DFT results

orthorhombic ScPd3Zn2 (space group Cmmm) was studied in DFT-r2SCAN, where its formation energy equals -0.72 eV per atom.
Within r2SCAN+rVV10, arsenopyrite-type rhodium diphosphide (space group P21/c) is found to have a density of 6.08 g/cm³, an energy above competing phases of -47 meV/atom and a cohesive energy of 5.05 eV/atom. As measured, RhP2 (P21/c) has a density of 6.12 g/cm³ (arsenopyrite, 298 K).
Within DFT-PBE, cubic Li3VS4 (space group P-43m) is found to have a magnetic moment of 0.00 μB per atom.
CaFe3Tc4O12 (space group Im-3) was studied in DFT-r2SCAN, where its density equals 6.05 g/cm³, its energy above competing phases equals 105 meV/atom and its cohesive energy equals 5.46 eV/atom.
Ga3Al (space group Pmn21) was studied in DFT-r2SCAN, where its volume equals 19.3 Å³ per atom.
Within DFT-r2SCAN, orthorhombic AgIn (space group Pnma) is found to have a bulk modulus of 68 GPa.
Within r2SCAN+U, monoclinic Li4CoTiO6 (space group P2/m) is found to have a largest atomic moment of 0.95 μB, a magnetisation of 0.00 T and a lead of parallel spins over the best other order of -3 meV per magnetic atom.
triclinic SeOBrCl (space group P-1) was studied in r2SCAN+D4, where its volume equals 26.5 Å³ per atom.
Zr2Ni2Sn (space group P4/mbm) (no spin) was studied in DFT-r2SCAN, where its calculated band gap equals 0.00 eV.
tetragonal Tl2PtI6 (space group P4/mnc) (compare: mixture) was studied in LDA against the same mixture, where its energy in LDA above the mixture of its competing phases equals -25 meV per atom.
Within r2SCAN+rVV10, hexagonal Rb2Te2 (space group P-62m) is found to have a shear modulus of 7 GPa and a Young's modulus of 17 GPa.
rhombohedral Mg3Ni3MnO8 (space group R-3m) was studied in r2SCAN+U, where its largest atomic moment equals 2.66 μB, its magnetisation equals 0.24 T and its lead of parallel spins over the best other order equals -10 meV per magnetic atom.